Simulation summary

MgO (space group Fm-3m), N on O's site next to a vacancy of O, charge +2, spin 1/2, about C2 symmetry by DD-PBE0 on HSE06 geometries → net spin magnetization summed over all Mg sites 0.05 electrons, net spin magnetization summed over all N sites 0.81 electrons, net spin magnetization summed over all O sites 0.13 electrons
rutile titanium dioxide, Mg atom occupying a Ti lattice site complexed with a Mg atom occupying a Ti lattice site, charge -1, spin 1/2, about C1 symmetry by DD-PBE0 on HSE06 geometries (remark: this charge is never the stable one) → net spin magnetization summed over all Mg sites 0.01 electrons, net spin magnetization summed over all O sites 1.01 electrons, net spin magnetization summed over all Ti sites -0.02 electrons